Simulation summary

Crystal  Symmetry  System  Functional  Result
Hg2CuTi-type Ti<sub>2</sub>CoSi  -  lattice parameters set to Ti<sub>2</sub>CoGa values  WC  net spin moment 0.74 μB/atom
La<sub>2</sub>RuP  Amm2  -  LDA  D(E) averaged from about 0.2 eV below to about 0.2 eV above E<sub>F</sub> 0.817 states/eV per atom; mean magnitude of the group velocity on the Fermi surface 2.908 10⁵ m/s
Hf2CO  I41/amd  -  r²SCAN  crystallographic density D<sub>x</sub> 13.14 g cm⁻³; average distance from each atom to its closest neighbor 2.224 Å; a 4.565 Å; lattice parameter c 9.339 Å; O-site bond length averaged over the 6 nearest neighbours 2.346 Å
Sr<sub>4</sub>ZnTl  P4/mmm  -  HSE12s  B<sub>0</sub> 18 GPa
Na<sub>2</sub>SnCl<sub>4</sub>F<sub>2</sub>  C2/m  -  r²SCAN  formation energy from the elements -1.99 eV per atom
Ca4SSe3  Cmmm  -  PET-OMat-S (machine-learned potential)  volume per atom 25.7 Å3/atom
InAlO3  Cmc21  -  HSE06+D3(BJ)  lowest optical phonon frequency at Γ (imaginary shown as negative) 81.66 cm⁻¹
B-type Sc<sub>2</sub>O<sub>3</sub>  C2/m  -0.75% uniaxial deformation along [001]  PET-OMAD-S (machine-learned potential)  energy relative to the unstrained structure 0.578 meV atom⁻¹; uniaxial normal stress (compression negative) -2.261 GPa